First-principles data

## ordered MgTe0.75S0.25 in P-43m
vdW-DF2 results
arithmetic mean of the Voigt and Reuss shear moduli: 16.90 GPa
modulus of elasticity (Hill average): 44.01 GPa
highest phonon frequency at q = 0 for the cell used in the calculation: 288.2 cm⁻¹
E_mix (ref. MgTe and MgS, both F-43m): 38.29 meV atom⁻¹
polycrystalline Poisson's ratio ν (Hill average): 0.302
longitudinal acoustic velocity (polycrystalline average): 4.299 km s⁻¹

## ordered CdSe0.5Te0.5 in R3m, +1% uniaxial strain parallel to [0001]
CHGNet 0.3.0+D3(BJ) (machine-learned potential) results
ΔE vs. the undeformed cell: 0.222 meV atom⁻¹
σ (uniaxial, tension positive): 0.138 GPa

## LiSnAs in P3m1, on the lattice of LiSnP
vdW-DF-C09 results
theoretical band-gap energy: 0.00 eV

## B7P2Bi3Sb2 in R3m, at 7.5 gigapascals
r2SCAN+D3(BJ)-ATM results
average volume per atom: 16.0 Å^3/atom

## Zn2PBr in I-42d, -1.5% uniaxial strain parallel to [001]
PBEsol results
static dielectric constant: 12.7

## Au2AgGa in P4/mmm
LDA results
average volume per atom: 16.5 Å^3/atom

## ZnTlAlSeTe3 in P1
HSE06 results
theoretical smallest valence-to-conduction band gap at the same k-point: 1.270 eV

## V6C3N in R3, same cell size and shape as Ta6C3N
OFR2 results
theoretical band-gap energy: 0.00 eV